{"formula": "(111)B-oriented GaAs with a clean 2×2 surface", "case": "reaction Zn(CH3)2(g) → ZnCH3* + CH3* (dissociative adsorption) at two atoms of one trimer (bare As and bare As), A = 1.66 nm² per surface cell", "xc": "r2SCAN+rVV10", "Zn-As bond length of the newly formed bond in the product [Å]": 2.44, "C-As bond length of the newly formed bond in the product [Å]": 1.97}